Simulation summary

Stillinger-Weber (force field) predicts that orthorhombic ordered Cd₀.₇₅Hg₀.₂₅Te in Amm2 has a ΔE relative to the I-42m configuration of 0.009 meV/atom.